DFT results

We ran r2SCAN meta-GGA on hexagonal wurtzite-phase CdSe, space group P6₃mc (No. 186), with Br on 6.25% of the Se sites (1.1×10^21 cm^-3) (regular array of uncharged dopant atoms, r2SCAN+rVV10-optimized cell of the undoped host, spin-orbit effects omitted) (remark: the same calculation in HSE06 missed its lab check) and found that its theoretical dopant-induced band-gap change ΔE_g between host-derived band edges is -0.064 eV.
When bromine-doped γ-InSe, R3m, with Br substituting for 3.12% of the Se atoms (5.3×10²⁰ /cm³) (layered bulk crystal, neutral dopants repeated periodically, site touching 3 In in the upper half of its layer along z, lattice constants of the undoped crystal (r2SCAN+rVV10), site symmetry 3m, SOC excluded) is calculated with HSE06 on r²SCAN+rVV10 geometries (remark: this method missed its lab check; another form is close in energy, and other methods may prefer it), the theoretical dopant-induced band-gap change ΔE_g between host-derived band edges is -0.029 eV.
We ran LAK on r²SCAN+rVV10 geometries on Sb-doped 2H-MoS2 (P63/mmc, 6.25% of S sites substituted, 2.3×10²¹ cm⁻³) (periodically doped bulk layered solid, neutral dopants, cell held at the pristine r2SCAN+rVV10 size and shape, no spin-orbit interaction) (remark: not checked against measurements; its carriers are neither clearly free nor bound) and found that its theoretical dopant-induced band-gap change ΔE_g between host-derived band edges is -0.188 eV.
When InGaZnO4 (R3m) with Br on 6.25% of the O sites (3.1×10²¹ cm⁻³) (crystal with Ga and Zn in separate layers, periodic array of neutral dopants, site beside 1 Ga and 3 Zn, at the undoped r2SCAN lattice, site symmetry 3m, no spin-orbit coupling) is calculated with TASK on r²SCAN geometries (remark: the same calculation in HSE06 missed its lab check; the structure may be peculiar to so small a cell), the theoretical dopant-induced band-gap change ΔE_g between host-derived band edges is 0.074 eV.
We ran r2SCAN meta-GGA on heavily doped AlSb (F-43m) with 3.12% substitution of Al by Zn ([Zn] = 5.4×10²⁰ cm⁻³) (regular array of uncharged dopant atoms, r2SCAN+rVV10-optimized cell of the undoped host, spin-orbit effects omitted) (remark: the same calculation in HSE06 missed its lab check) and found that its theoretical dopant-induced band-gap change ΔE_g between host-derived band edges is -0.036 eV.
When cubic SrTiO3 (Pm-3m) with Ta on 3.7% of the Ti sites (6.2×10²⁰ cm⁻³) (periodic array of neutral dopants, at the undoped r2SCAN lattice, no spin-orbit coupling) is calculated with TASK on r²SCAN geometries (remark: the same calculation in HSE06 missed its lab check; forms that distort the whole host were lower), the theoretical dopant-induced band-gap change ΔE_g between host-derived band edges is 0.086 eV.
We ran HSE06 on r²SCAN geometries on BP (F-43m) with Si on 1.56% of the P sites (6.7×10²⁰ cm⁻³) (periodic array of neutral dopants, at the undoped r2SCAN lattice, no spin-orbit coupling) (remark: this method missed its lab check) and found that its theoretical dopant-induced band-gap change ΔE_g between host-derived band edges is -0.102 eV.
When anatase TiO2 (I41/amd) with Ge on 6.25% of the Ti sites (1.8×10²¹ cm⁻³) (periodic array of neutral dopants, at the undoped r2SCAN lattice, no spin-orbit coupling) is calculated with r2SCAN meta-GGA (remark: the same calculation in HSE06 missed its lab check; other states lie between the host-like edges), the theoretical dopant-induced band-gap change ΔE_g between host-derived band edges is 0.054 eV.